Compound; Space group; measured; Method; Theoretical band gap [eV]
CoRu2Ir9; No. 123; -; r2SCAN; 0.0
Pb2NpTeO8; P21/c; -; HSE06; 3.0
Y7PtBr12; No. 148; -; HSE06; 0.5
strontium dioxide; No. 139; -; HSE06; 4.7
hexagonal tungsten silicide; -; WSi2 (hexagonal, P6222): band gap = 0.4 eV (film, from temperature dependence of resistivity, resistivity versus temperature); GW (G0W0 from HSE06); 0.3
Ca8N4S; F-43m; -; HSE06; 1.3
NaPu(HF2)2F2; P21/c; -; r2SCAN; 1.1
Rb3ZnBr6; No. 36; -; r²SCAN+rVV10; 0.0
Rb3AgCd2F9; No. 164; -; r2SCAN; 0.0
Ac2HfP2N6; R-3m; -; HSE06; 2.8
Cd2SbP2I; No. 15; -; HSE06; 2.0
Na2Pd2NpS4; C2/m; -; HSE06; 0.0
sodium tetrafluoridobromate(III); No. 140; -; HSE06; 4.8
BaPt2ZnSn; No. 119; -; HSE06; 0.0
K3Co2O4; No. 15; -; HSE06; 2.6
NbCrMnAl; No. 216; -; HSE06; 0.5